Computed values

Ta3WCo8 (P3m1), neutral Ta vacancy defect (next to 12 Co and 4 Ta), 36-atom cell
functional: r2SCAN
density of states within about 0.4 eV of the Fermi level: 1.053 states/eV per atom
spin polarisation near the Fermi level: -26.89 %
net spin moment of the cell: 37.34 μB
largest spin moment on one atom: 1.705 μB

Pt4Ag2Se7S (P1), middle pair
functional: r2SCAN
density of states within about 0.4 eV of the Fermi level: 0.466 states/eV per atom
interaction energy of the pair (negative for attraction): 0.003 eV